Simulation summary

Nb10PbSi (C2/m)
functional: HSE12s
volume: 17.9 Å³/atom

ScYN₂ (Pmm2, no. 25)
functional: DFT-PBEsol
bulk modulus: 187 GPa

ordered Mg₀.₄Cd₀.₆Te (I4̄m2, no. 119)
functional: DFT (r2SCAN)
remark: without LO-TO splitting
highest zone-center phonon: 278 cm-1

ZrTiAu (Imma, no. 74), keeping the ZrTiIr lattice
functional: DFT-PBEsol
density of states within about 0.2 eV of the Fermi level: 1.281 states/eV per atom
Drude plasma energy (mean over directions): 3.438 eV
resistivity times mean free path, ρλ (mean over directions): 11.33 10⁻¹⁶ Ω m²

SrMg₂Ti₂O₇ (Imm2, no. 44), uniaxial [100] strain of -3%
functional: DFT (r2SCAN)
volume: 11.1 Å³/atom

Ta₅V (P4/mmm, no. 123), ε = +3% along [110], all other strain components zero
functional: DFT-PBEsol
density of states within about 0.2 eV of the Fermi level: 1.477 states/eV per atom
energy relative to the unstrained cell: 13.22 meV/atom
uniaxial stress, positive in tension: 7.829 GPa

Be3CdSe4 (P-43m)
functional: LAK
volume: 20.6 Å³/atom

Y₄Pb₇Ge (Cm, no. 8)
functional: DFT-PBEsol
shear modulus (Hill average): 33.29 GPa
Young's modulus (Hill average): 84.39 GPa
highest zone-centre vibration of the computed cell: 158.5 cm⁻¹
energy of mixing from YGe2 and YPb2 in the Cmcm structure: 37.97 meV/atom
Poisson's ratio (Hill average): 0.268
longitudinal speed of sound in a polycrystal: 3.278 km/s

Na2GeBr3Cl (Amm2)
functional: DFT (LDA)
formation energy: -1.64 eV/atom

BaHfSb₂ (R3̄m, no. 166)
functional: revTPSS
volume: 31.4 Å³/atom

LuSc3N4 (P-6m2)
functional: MS2
electron effective mass: 0.35 m_e

MgTiRhAl (F4̄3m, no. 216)
functional: DFT-PBEsol
electron effective mass: 1.32 m_e

TiMnRhGe (F4̄3m, no. 216), biaxial ε∥ = -1.6%, (001) plane
functional: LAK
volume: 13.4 Å³/atom

ordered Mg₀.₂Zn₀.₈O (I4̄m2, no. 119)
functional: PBE0-1/3+SOC
lowest optical phonon at the zone centre (negative if imaginary): 95.44 cm⁻¹

SnPt₂S₄Se₂ (P3m1, no. 156), uniaxial [11̄00] strain of +1.5%
functional: optB88-vdW
theoretical band gap: 0.37 eV

Ti₄Ta₄CrMo (P1̄, no. 2)
functional: DFT-PBEsol
volume: 16.2 Å³/atom

ZnWO₄ (I4₁/a, no. 88)
functional: r²SCAN+rVV10
remark: without LO-TO splitting
highest zone-center phonon: 897 cm-1
experiment: ZnWO4 (wolframite, P2/c): highest zone-centre phonon = 906.9 cm⁻¹ (highest Raman-active mode (Ag); infrared modes not listed, Raman spectroscopy)

Co4PdPt3 (I4/mmm)
functional: EAM (force field)
elastic Debye temperature: 302.0 K

Ce₂Ru₂Zn (Immm, no. 71)
functional: DFT (r2SCAN)
volume: 19.7 Å³/atom

PdPt₂Sb₂ (R3̄m, no. 166), ε = +2% along [11̄00], all other strain components zero
functional: PET-OMat-S (machine-learned potential)
lowest optical phonon at the zone centre (negative if imaginary): 49.47 cm⁻¹

Au₂InGaSe₄ (I4̄2m, no. 121)
functional: optB88-vdW
lowest optical phonon at the zone centre (negative if imaginary): -26.94 cm⁻¹

HgSc₂SeTe₃ (P1, no. 1)
functional: revM06
theoretical band gap: 3.36 eV

Ga₂PBi (P4̄m2, no. 115)
functional: DFT (r2SCAN)
remark: doubtful: two programs disagree under PBEsol
lattice thermal conductivity across the c axis at 300 K: 13.83 W/(m K)

V5Pd (Cmmm), -2.25% uniaxial strain along [001]
functional: MS-B86bl
theoretical band gap: 0.00 eV